Computed values

Within r2SCAN, Ga4C2SSe (I-4) (remark: doubtful: two programs disagree under PBEsol) is found to have a CBM effective mass of 0.30 m_0.
Within r2SCAN, SrMg4S3O2 (Cm) is found to have a CBM effective mass of 0.32 m_0.
BaCdOTe (P63mc) was studied in PBEsol, where its CBM effective mass equals 0.18 m_0.
SrZnP (C2/m) was studied in r2SCAN, where its CBM effective mass equals 0.46 m_0.
Na2MgZnSTe2 (Cm) was studied in PBEsol, where its CBM effective mass equals 0.18 m_0.
Within r2SCAN, Cs2SrCd2S4 (C2/m) is found to have a CBM effective mass of 0.31 m_0.
Pb7Se4Te3 (R3m) was studied in PBEsol (remark: doubtful), where its CBM effective mass equals 0.12 m_0.
RbPS2 (Cc) was studied in rev-vdW-DF2 (remark: doubtful), where its CBM effective mass equals 1.69 m_0.
Cu2CdGeTeSSe2 (Cm) was studied in r2SCAN (remark: doubtful: the gap is so narrow that the bands may be inverted), where its CBM effective mass equals 0.06 m_0.
Ca2CdSeO6 (R-3) was studied in r2SCAN, where its CBM effective mass equals 0.48 m_0.
ordered GeSe0.25S0.75 (Pm) was studied in rVV10 (remark: doubtful), where its CBM effective mass equals 0.35 m_0.
Within PBEsol+D3, magnesium mercury beryllium sulfide (MgHgBeS3) (Imm2) is found to have a CBM effective mass of 0.19 m_0.